Calculated properties

r2SCAN+SOC + Boltzmann transport with a constant relaxation time predicts that TaZn2 (space group P63/mmc, No. 194) (r2SCAN structure) (remark: the same calculation in r2SCAN missed its lab check on Hall coefficients for a constant mean free path; the mean Hall coefficient's sign depends on the scattering that is assumed) has an ordinary Hall effect (OHE) coefficient in a weak a-axis magnetic field at 295 K (negative for electrons) of -10.0 ×10⁻¹⁰ m³/C, an ordinary Hall coefficient R0 in the low-field limit (T = 295 K, H ∥ c, negative for electrons) of -13.9 ×10⁻¹⁰ m³/C and a direction-averaged ordinary low-field Hall coefficient RH at 295 K (negative for electrons) of -11.3 ×10⁻¹⁰ m³/C.

B2GP-PLYP-D3(BJ)//ωB97X-D3(BJ) predicts that the Ru(C4H6)⁻ + CO⁺ ion-pair channel of gas-phase Ru(C4H6)(CO) under electron impact (ligand: butadiene) (remark: not checked against measurements) has a thermochemical threshold Eth(0 K) of 16.13 eV.

r²SCAN predicts that an O atom (bonded to 1 In, 1 Ga and 2 Zn; 3.23 Å from the defect) at an O vacancy holding two H (charge +2; as one H on metal and a hydroxyl; the missing O was bonded to 1 In, 1 Ga and 2 Zn; nearest metals Ga at 1.8 Å, Zn at 2.1 Å, In at 2.3 Å, Zn at 2.5 Å and Zn at 3.3 Å) in amorphous phase of InGaZnO4 (270 K/ps quench) (remark: such values missed their lab check; a learned potential made the glass; the sign means little, as η is near 1) has a C_Q(¹⁷O) of -2.89 MHz and an asymmetry parameter η of the electric field gradient tensor of 0.92.

transition-state theory on r2SCAN+rVV10 predicts that the reaction C3H9Si* + NH3 → C3H11NSi + H* at a full inhibitor layer of (dimethylamino)trimethylsilane (bound by SiMe3(NMe2) + H* → SiC3H9* + C2H7N; 2.8 per nm²) on amorphous SiO2 with 4.1 OH per nm² (1.45 nm² cell, gas at 10 Pa) (remark: this method missed its lab check on layers' densities and losses; one patch of a glass that a learned potential made; the slab has a lower form) has a log10(k_des/s⁻¹) of the gaseous product at 250 °C of 11.1 and a lg of the reactive collision probability at the surface at 250 °C of -14.0.